| formula | symmetry | case | functional | result |
|---|---|---|---|---|
| YAuAl2 | Cmcm | - | LDA | density of states within about 0.2 eV of the Fermi energy 0.346 states/eV per atom |
| LaCoNiP2 | I-4m2 | +2% biaxial strain in the (001) plane | PBEsol | density of states within about 0.2 eV of the Fermi energy 0.932 states/eV per atom; near-EF spin polarization -30.09 %; maximum local spin moment 0.531 μB; strain energy Es 2.647 meV per atom; ⟨σ∥⟩ (tension positive) 1.257 GPa |
| SrIrAs | P63/mmc | - | GAM | density of states within about 0.2 eV of the Fermi energy 0.836 states/eV per atom; modulus of rigidity (Hill average) 29.10 GPa; aggregate Young's modulus Y (VRH) 76.77 GPa; c11 149.3 GPa; c12 89.93 GPa; c13 33.05 GPa |
| MgZrNi4 | F-43m | - | PBEsol | density of states within about 0.2 eV of the Fermi energy 0.599 states/eV per atom; modulus of rigidity (Hill average) 79.84 GPa; aggregate Young's modulus Y (VRH) 207.0 GPa; c11 249.2 GPa; c12 129.4 GPa; c44 96.76 GPa |
| Ti3Mo2 | R-3m | +2% biaxial strain in the (0001) plane | r2SCAN-L | density of states within about 0.2 eV of the Fermi energy 1.301 states/eV per atom; strain energy Es 10.62 meV per atom; ⟨σ∥⟩ (tension positive) 5.487 GPa |
| IrNiGeSi | Pmn21 | - | SCAN | density of states within about 0.2 eV of the Fermi energy 0.165 states/eV per atom |
| Hf2SnN | R-3m | on the lattice of Ti2SnN | PBEsol | density of states within about 0.2 eV of the Fermi energy 0.384 states/eV per atom; mean magnitude of the group velocity on the Fermi surface 6.825 10⁵ m/s |
| AuGeAs2 | C2/m | -0.75% biaxial strain in the (010) plane | PBEsol | density of states within about 0.2 eV of the Fermi energy 0.321 states/eV per atom; mean magnitude of the group velocity on the Fermi surface 9.146 10⁵ m/s; strain energy Es 0.935 meV per atom; ⟨σ∥⟩ (tension positive) -1.136 GPa |